Calculated properties

formula & symmetry & system & theory & remark & mean density of states in a window of roughly ±0.4 eV centred on EF [states/eV per atom] \\
\hline
Pd6SnTe2 & P-62m & - & AM05 & - & 0.443 \\
B2 YbZn & Pm-3m & Li-for-Zn substitution, 1/16 substitution & LDA & doubtful & 0.546 \\
Ti7CN6 & C2/m & neutral N vacancy (site 2 of 3), 42-atom cell & PBEsol & - & 0.389 \\
Sr2CaPd4Sb3 & P-4m2 & neutral Sb vacancy (5-fold site), 30-atom cell & optB88-vdW & - & 0.481 \\
HfPdNiAl & P63mc & neutral Pd on the Hf site, 32 atoms/cell & r2SCAN & - & 0.528 \\
WMoNi2 & P4/mmm & Ta-for-W substitution, 1/8 substitution & HSE06 & - & 0.628 \\
FeSi2 & P4/mmm & Pt-for-Si substitution, x_Pt = 25% & AM05 & - & 0.799 \\
TiNbCAs & P-6m2 & Si-for-As substitution (next to 6 Ti), 1/8 substitution & PBEsol & - & 0.390 \\